At the hybrid DFT (HSE06) level, Rh on Si's site in beta-Si3N4 (P63/m) (charge -1, spin 1, about C1 symmetry, nucleus: N with 2 Si at 1.67 to 1.68 Å and 1 Rh at 1.91 Å, 1.91 Å from the atom with the most spin) shows a ¹⁴N HFC principal value A$_{ii}$ (lowest in magnitude) of 2.82 MHz, a principal component of A(¹⁴N) with the second-largest magnitude of 7.89 MHz, a largest-magnitude principal value of the ¹⁴N hyperfine tensor of 12.7 MHz and a core spin-polarisation contribution to the ¹⁴N Fermi contact term of -4.26 MHz. At the hybrid DFT (HSE06) level, Sc on Al's site next to interstitial H in wurtzite AlN (P63mc) (charge 0, spin 1/2, about Cs symmetry, nucleus: N with 4 Al at 1.88 to 1.91 Å, 2.33 Å from the atom with the most spin) (remark: this charge is never the stable one) shows a ¹⁴N HFC principal value A$_{ii}$ (lowest in magnitude) of 4.47 MHz, a principal component of A(¹⁴N) with the second-largest magnitude of 4.53 MHz, a largest-magnitude principal value of the ¹⁴N hyperfine tensor of 13.7 MHz and a core spin-polarisation contribution to the ¹⁴N Fermi contact term of -2.76 MHz. According to hybrid DFT (HSE06), Au incorporated on the Ga sublattice in wurtzite gallium nitride (#186) (charge +1, spin 3/2, about C3v symmetry, nucleus: N with 4 Ga at 1.93 to 1.96 Å, 4.93 Å from the atom with the most spin, mean of 6 alike) has a ¹⁴N HFC principal value A$_{ii}$ (lowest in magnitude) of 0.45 MHz, a principal component of A(¹⁴N) with the second-largest magnitude of 0.46 MHz, a largest-magnitude principal value of the ¹⁴N hyperfine tensor of 2.08 MHz and a core spin-polarisation contribution to the ¹⁴N Fermi contact term of -0.50 MHz. According to hybrid DFT (HSE06), the vacancy–Si complex ($\mathrm{V_{N}}$–$\mathrm{Si_{B}}$) in zinc-blende boron nitride (charge +1, spin 1/2, about Cs symmetry, nucleus: N with 4 B at 1.52 to 1.56 Å, 1.52 Å from the atom with the most spin, mean of 2 alike) has a ¹⁴N HFC principal value A$_{ii}$ (lowest in magnitude) of 7.71 MHz, a principal component of A(¹⁴N) with the second-largest magnitude of 7.76 MHz, a largest-magnitude principal value of the ¹⁴N hyperfine tensor of 14.5 MHz and a core spin-polarisation contribution to the ¹⁴N Fermi contact term of -1.66 MHz.